First-principles data

## PbP2Te4 [R-3m]
DFT-LDA results
incompressibility: 55 GPa

## intermetallic RhPtNiAl3 [P3m1]
MACE-MPA-0 (machine-learned potential) results
incompressibility: 183 GPa

## intermetallic LaPdZn2Al [Imm2]
GGA-PBEsol results
incompressibility: 88 GPa

## intermetallic Sc2Au3In2 [R-3m]
GGA-PBEsol results
incompressibility: 92 GPa

## alpha-CdP2
r²SCAN results
incompressibility: 63 GPa

## intermetallic Mg6La4CuAg [Fmm2]
HSE results
incompressibility: 36 GPa

## ordered BaIn0.5Al1.5 [Cm]
PET-OMat-S (machine-learned potential) results
incompressibility: 35 GPa

## intermetallic Nb2WAl3 [R-3m]
GGA-PBEsol results
incompressibility: 178 GPa

## Ga5N4Sb [R3m]
PET-MAD-S 1.6 (machine-learned potential) results
incompressibility: 98 GPa

## KIrS2 [P-3m1]
PET-OMat-S (machine-learned potential) results
incompressibility: 69 GPa

## intermetallic RuAu3 [Pm-3m]
PET-OMat-S (machine-learned potential) results
incompressibility: 142 GPa

## ordered Ba0.5Ca0.5N6 [Pm]
PET-OMat-S (machine-learned potential) results
incompressibility: 34 GPa

## BaBe2P2 [I4/mmm]
GGA-PBEsol results
incompressibility: 72 GPa

## rubidium lithium zinc fluoride RbLiZnF6 [P312]
GGA-PBEsol results
incompressibility: 27 GPa

## Ba2Ag2SeTeCl2 [P4mm]
GGA-PBEsol results
incompressibility: 40 GPa

## Ti3ZnCo2 [P4/mmm]
r²SCAN results
incompressibility: 165 GPa

## copper gold fluoride CuAu3F8 [C2/m]
rVV10 results
incompressibility: 46 GPa

## magnesium calcium fluoride MgCa2F6 [P-31m]
GGA-PBEsol results
incompressibility: 77 GPa

## HfRhCuAl [F-43m]
MACE-MPA-0 (machine-learned potential) results
incompressibility: 154 GPa

## nickel boride NiB4 [R-3m]
GGA-PBEsol results
incompressibility: 263 GPa

## ordered Mg0.5Zn0.5Zr3O [Fm-3m]
GGA-PBEsol results
incompressibility: 135 GPa

## TiNbZn2 [P4/mmm]
PET-OMAD-S (machine-learned potential) results
incompressibility: 134 GPa

## Lu4CNO2 [I4/mmm]
MACE-MPA-0 (machine-learned potential) results
incompressibility: 153 GPa

## WRu2Cu [Cmcm]
MACE-MPA-0 (machine-learned potential) results
incompressibility: 284 GPa

## ordered KLi2As0.5Sb0.5 [Pmm2]
GGA-PBEsol results
incompressibility: 19 GPa

## ScBi2SbSe2Te4 [Pm]
SevenNet-0+D3(BJ) (machine-learned potential) results
incompressibility: 35 GPa

## HgI2Cl [P1]
rVV10 results
incompressibility: 13 GPa

## Sr2CN2F2 [P-3m1]
SevenNet-l3i5 (machine-learned potential) results
incompressibility: 59 GPa

## sodium lithium bismuth bromide NaLi2BiBr6 [R3]
PET-OMat-S (machine-learned potential) results
incompressibility: 18 GPa

## ordered MgS0.2Se0.8 [R3m]
PET-OMat-S (machine-learned potential) results
incompressibility: 46 GPa

## Ce6Ga2ON [Fm-3m]
MACE-MPA-0 (machine-learned potential) results
incompressibility: 71 GPa

## intermetallic Sc3Hf2ZrIr6 [C2/m]
GGA-PBEsol results
incompressibility: 201 GPa